{"formula": "Si(001)-(2×1)-Cl surface", "case": "reaction SiCl2(g) + Cl* → SiCl3* (insertion in a surface bond) at a surface Ge atom next to Ge, 2.36 nm² cell", "xc": "transition-state theory on rev-vdW-DF2//r²SCAN+rVV10", "remark": "not checked against measurements", "log10 of the rate coefficient in s⁻¹ for crossing the barrier out of the adsorbed state at 800 °C": 10.7}
{"formula": "otherwise H-covered Si(001)-2×1", "case": "reaction SiH2Cl2(g) → SiH2Cl* + Cl* (dissociative adsorption; SiH2Cl goes to the Sn atom and Cl to the Si atom) at the two atoms of one dimer (bare Si and bare Sn), 2.36 nm² cell", "xc": "transition-state theory on r²SCAN+rVV10", "remark": "this method missed its lab check on barriers; a barrierless path may exist", "log10 of the rate coefficient in s⁻¹ for crossing the barrier out of the adsorbed state at 800 °C": 10.3, "log10 of the rate coefficient in s⁻¹ for crossing the barrier out of the adsorbed state at 1000 °C": 10.5}